Computed values

the gas-phase dissociation Ru(OH)2⁻ → Ru(OH)⁻ + OH was studied in ωB97M-V//ωB97X-D3(BJ) (remark: not checked against measurements; a ground state's spin is unsure), where its energy of dissociation at 0 K equals 4.60 eV.